At the HISS level, trigonal WTaCo8Al2 (P3m1) shows a density of states within about 0.4 eV of the Fermi level of 0.337 states/eV per atom, a spin polarisation near the Fermi level of 5.71 % and a largest spin moment on one atom of 1.990 μB.